Simulation summary

r2SCAN meta-GGA run on interstitial Cl in amorphous In-Zn oxide (In:Zn = 1:1), at a site where it rests at charge -1 as a chloride ion, with Cl bonded to Zn at 2.33 Å, Zn at 2.61 Å, Zn at 2.72 Å, Fermi level at the conduction band minimum, against ½Cl2 (remark: a learned potential made the glass; not checked against measurements; one site in one model) finished: formation energy of the defect in the -1 charge state = -0.53 eV
r²SCAN+rVV10//rev-vdW-DF2 run on atomic H adsorbed on Ir(111) precovered with 7.8 NH per nm², 1.03 nm² cell (remark: the same calculation in rev-vdW-DF2 missed its lab check on clean surfaces) finished: formation energy E_f with respect to gaseous H2 = -0.71 eV, ΔΔE_ads vs. clean surface (positive = weaker binding) = -0.09 eV
RPBE//rev-vdW-DF2 run on COH on the (111) surface of rhodium precovered with 6.0 oxygen atoms per nm², 1.01 nm² cell (remark: the same calculation in rev-vdW-DF2 missed its lab check on clean surfaces) finished: formation energy E_f with respect to gaseous CH4, H2O and H2 = 1.70 eV, ΔΔE_ads vs. clean surface (positive = weaker binding) = 0.21 eV
optB88-vdW//rev-vdW-DF2 run on HCOO on ethylbenzene-modified Mo(110) (1.7 ethylbenzene molecules nm⁻²), 1.75 nm² cell, PhEt: ethylbenzene (remark: the same calculation in rev-vdW-DF2 missed its lab check on clean surfaces; the search may have missed a lower arrangement of the layer) finished: formation energy E_f with respect to gaseous H2O, CH4 and H2 = -0.38 eV